Simulation summary

When Y2CdGe2 (P4/mbm, No. 127) is calculated with r²SCAN, the average linear TEC at T = 100 K is 10.5 10⁻⁶/K, the average linear TEC at T = 200 K is 13.1 10⁻⁶/K, the average linear TEC at T = 300 K is 13.7 10⁻⁶/K, the average linear TEC at T = 400 K is 13.9 10⁻⁶/K, the average linear TEC at T = 500 K is 14.0 10⁻⁶/K and the average linear TEC at T = 700 K is 14.1 10⁻⁶/K.
We ran r²SCAN on PbAs2O6 (P-31m, No. 162) (T = 600 K) and found that its frequency at 50% cumulative lattice thermal conductivity for 100 nm grains is 170 cm⁻¹ and its frequency at 90% cumulative lattice thermal conductivity for 100 nm grains is 401 cm⁻¹.
We ran HSE06 + spin-orbit coupling on conduction-band electrons in BaAu2SnS4 (I222, No. 23) and found that its Seebeck coefficient at 900 K and a carrier concentration of 1e+18 cm⁻³ is -533 μV K⁻¹, its Seebeck coefficient at 900 K and a carrier concentration of 1e+19 cm⁻³ is -338 μV K⁻¹, its Seebeck coefficient at 900 K and a carrier concentration of 1e+20 cm⁻³ is -164 μV K⁻¹ and its Seebeck coefficient at 900 K and a carrier concentration of 1e+21 cm⁻³ is -75 μV K⁻¹.
We ran r²SCAN on potassium strontium carbonate fluoride (KSr(CO3)F) (P-6m2, No. 187) and found that its refractive index n_⊥ for polarisation normal to c is 1.535 and its index of refraction for c-polarized light is 1.427.
When conduction-band electrons in Ba2Nb2O7 (C2/m, No. 12) is calculated with r2SCAN + spin-orbit coupling, the Seebeck coefficient at 900 K and a carrier concentration of 1e+18 cm⁻³ is -742 μV K⁻¹, the Seebeck coefficient at 900 K and a carrier concentration of 1e+19 cm⁻³ is -544 μV K⁻¹, the Seebeck coefficient at 900 K and a carrier concentration of 1e+20 cm⁻³ is -348 μV K⁻¹ and the Seebeck coefficient at 900 K and a carrier concentration of 1e+21 cm⁻³ is -168 μV K⁻¹.
When Tl2Ti(IO3)6 (R-3, No. 148) is calculated with r²SCAN, the root-mean-square displacement of Tl along one axis at 0 K is 0.046 angstrom, the root-mean-square displacement of Ti along one axis at 0 K is 0.043 angstrom, the root-mean-square displacement of I along one axis at 0 K is 0.037 angstrom and the root-mean-square displacement of O along one axis at 0 K is 0.067 angstrom.
We ran r2SCAN + spin-orbit coupling on valence-band holes in CuSi2P3 (Imm2, No. 44) (remark: The undoped crystal's own electrons and holes change the coefficient by 10 μV/K or more up to 10²⁰ per cm³ at 300 K, up to 10²⁰ at 600 K and up to 10²⁰ at 900 K, and the second set's often at heavier doping and lower temperature too. Those values, of which some even have their sign reversed, hang on the overlap, and on giving electrons and holes the same relaxation time. r2SCAN can close a real gap. HSE06 gives these bands a gap of 0.27 eV) and found that its Seebeck coefficient at 900 K and a carrier concentration of 1e+18 cm⁻³ is -39 μV K⁻¹, its Seebeck coefficient at 900 K and a carrier concentration of 1e+19 cm⁻³ is -36 μV K⁻¹, its Seebeck coefficient at 900 K and a carrier concentration of 1e+20 cm⁻³ is -2 μV K⁻¹ and its Seebeck coefficient at 900 K and a carrier concentration of 1e+21 cm⁻³ is 58 μV K⁻¹.
We ran r²SCAN on SrVTeO6 (P-31c, No. 163) (T = 300 K) and found that its a-axis lattice thermal conductivity is 3.9 W/mK, its lattice thermal conductivity along the b axis is 3.9 W/mK and its κ_L along c is 2.6 W/mK.